Computed values

aluminium nitride, substitutional tin impurity at the aluminum site, charge +1 by DFT-PBEsol -> radial distance R of the 3 nearest N atoms from Sn 2.03 angstrom, force constant k of the Sn–N stretch (3 nearest N atoms) 13.4 eV/Å², distance between Sn and its 4th closest N neighbour 2.05 angstrom, Sn–N stretching force constant for the 4th nearest N atom 11.4 eV/Å²
β-trisilicon tetranitride, substitutional tin impurity at the silicon site, neutral by hybrid DFT (HSE06) (remark: its small supercell probably lowers the symmetry) -> radial distance R of the 3 nearest N atoms from Sn 1.96 angstrom, force constant k of the Sn–N stretch (3 nearest N atoms) 18.4 eV/Å², distance between Sn and its 4th closest N neighbour 1.98 angstrom, Sn–N stretching force constant for the 4th nearest N atom 17.0 eV/Å²
indium mononitride, substitutional tin impurity at the indium site, charge +1 by hybrid DFT (HSE06) -> radial distance R of the 4 nearest N atoms from Sn 2.08 angstrom, force constant k of the Sn–N stretch (4 nearest N atoms) 9.6 eV/Å²